DFT results

[HSE06 hybrid DFT] FeV5O12 (No. 1): calculated band-gap energy = 0.8 eV
[HSE06 hybrid DFT] Fe9Ti3O16 (P-1): calculated band-gap energy = 1.5 eV
[r2SCAN meta-GGA] TiNb2Mo6 (No. 2): calculated band-gap energy = 0.0 eV
[HSE06 hybrid DFT] TlScTe2 (No. 166): calculated band-gap energy = 0.5 eV
[HSE06 hybrid DFT] Hf3Zr5N8 (R-3m): calculated band-gap energy = 0.0 eV
[HSE06 hybrid DFT] RbY3F10 (No. 225): calculated band-gap energy = 9.3 eV
[r2SCAN meta-GGA] Ag3AuIn8 (Pm-3m): calculated band-gap energy = 0.0 eV
[HSE06 hybrid DFT] CaZn2IrO6 (No. 15): calculated band-gap energy = 1.7 eV